Task: estimate the r2SCAN result for Ti8C3N4 in C2/m.
Answer: density 5.08 g/cm³, energy above competing phases 26 meV/atom, cohesive energy 6.80 eV/atom and states at Fermi level 0.26 per eV per atom

Q: What does r2SCAN give for Fe3Ga2Ge4 in Cmcm?
A: The density is 7.71 g/cm³, the energy above competing phases is 156 meV/atom, the cohesive energy is 3.82 eV/atom and the states at Fermi level is 0.22 per eV per atom.

Task: estimate the r2SCAN result for ZrSiSb in P4/nmm.
Answer: density 6.55 g/cm³, energy above competing phases 21 meV/atom, cohesive energy 4.93 eV/atom and states at Fermi level 0.33 per eV per atom

Q: What does r2SCAN give for Cs24Pr8BiSb15O48 in P3m1?
A: The density is 5.26 g/cm³ and the energy above competing phases is -1 meV/atom.

Q: What does r2SCAN give for CoSc7Br12 in R-3?
A: The density is 4.10 g/cm³, the energy above competing phases is -12 meV/atom and the cohesive energy is 4.13 eV/atom.

Task: estimate the r²SCAN+rVV10 result for Ca2ZnF6 in P-31m.
Answer: density 3.57 g/cm³, energy above competing phases 141 meV/atom and cohesive energy 4.86 eV/atom

Task: estimate the r2SCAN result for Mo3Zn2C in P4132.
Answer: density 9.05 g/cm³, cohesive energy 4.65 eV/atom and states at Fermi level 0.261 per eV per atom

Task: estimate the r²SCAN+rVV10 result for La16MoPd15Sb32 in I-42m.
Answer: density 7.91 g/cm³, energy above competing phases 17 meV/atom, cohesive energy 4.56 eV/atom and states at Fermi level 0.57 per eV per atom